{"compound": "splitting of chemisorbed Ru(C₂H₅) into a ruthenium adatom and adsorbed C₂H₅ on Ru(101̄1)", "method": "harmonic transition-state theory on rev-vdW-DF2", "remark": "this method missed its lab check on barriers; an earlier saddle may be higher", "log10(kf/s⁻¹) at 200 °C": 6.6, "log10(kf/s⁻¹) at 300 °C": 7.5, "log10(kf/s⁻¹) at 400 °C": 8.2, "log10 of the backward rate constant in site⁻¹ s⁻¹ at 300 °C and unit coverages": 8.7}
{"compound": "Langmuir–Hinshelwood step MoO₂Br₂* + Si(CH₃)₃* → MoO₂Br* + SiBr(CH₃)₃* on Mo(110)", "method": "harmonic transition-state theory on rev-vdW-DF2", "remark": "this method missed its lab check on barriers; the saddle is only one stage's, and another may be higher; DFT didn't follow the whole path", "log10 k_fwd (s⁻¹ per site, unit coverages) at 200 °C": -11.2, "log10 k_fwd (s⁻¹ per site, unit coverages) at 300 °C": -6.8, "log10 k_fwd (s⁻¹ per site, unit coverages) at 400 °C": -3.6, "log10 of the backward rate constant in site⁻¹ s⁻¹ at 300 °C and unit coverages": 5.5}